Crystal	Symmetry	Case	Method	Remark	Result
alpha-quartz silicon(IV) oxide	-	Ga at the Si position, charge 0, spin 1/2, about C1 symmetry, nucleus: O with 1 Si at 1.60 Å and 1 Ga at 1.77 Å, 2.79 Å from the atom with the most spin	r2SCAN on HSE06 geometries	HSE06, which gave the structure, may spread the hole too far; in a test radical the isotropic part was over 25% off the all-electron value	¹⁷O hyperfine coupling (A$_{xx}$ + A$_{yy}$ + A$_{zz}$)/3 -13.7 MHz; anisotropic ¹⁷O hyperfine coupling constant b (A∥ = a + 2b) -15.0 MHz
monoclinic indium gallium zinc oxide	P2/m, no. 10	Os at the Ga position, Ga and Zn ordered in rows, charge +3, spin 1, about Cs symmetry, nucleus: O with 1 Ga at 1.93 Å, 1 Os at 2.06 Å and 2 Zn at 2.10 Å, 2.06 Å from the atom with the most spin	r2SCAN on HSE06 geometries	in a test radical the isotropic part was over 25% off the all-electron value	¹⁷O hyperfine coupling (A$_{xx}$ + A$_{yy}$ + A$_{zz}$)/3 0.02 MHz; anisotropic ¹⁷O hyperfine coupling constant b (A∥ = a + 2b) 1.38 MHz
HfZrO4	Pc	interstitial O next to interstitial O, polar orthorhombic phase, Hf and Zr in alternate (001) planes, charge +1, spin 1/2, about C1 symmetry, nucleus: O with 1 O at 1.32 Å, 1 Zr at 2.18 Å and 1 Hf at 2.19 Å, part of the defect and with the most spin	PBEsol on HSE06 geometries	this charge is never the stable one	¹⁷O hyperfine coupling (A$_{xx}$ + A$_{yy}$ + A$_{zz}$)/3 -19.9 MHz; anisotropic ¹⁷O hyperfine coupling constant b (A∥ = a + 2b) -71.3 MHz; spin density integrated over the atom's Voronoi cell 0.402 electrons
sapphire (aluminium oxide)	-	H interstitial complexed with Ge at the Al position, charge +1, spin 1/2, about C1 symmetry, nucleus: O with 1 H at 0.99 Å and 3 Al at 1.90 to 2.08 Å, 2.45 Å from the atom with the most spin	DD-PBE0 on HSE06 geometries	this charge is never the stable one	¹⁷O hyperfine coupling (A$_{xx}$ + A$_{yy}$ + A$_{zz}$)/3 -87.5 MHz; anisotropic ¹⁷O hyperfine coupling constant b (A∥ = a + 2b) -3.21 MHz; quadrupolar coupling constant χ of oxygen-17 -4.88 MHz; spin density integrated over the atom's Voronoi cell 0.045 electrons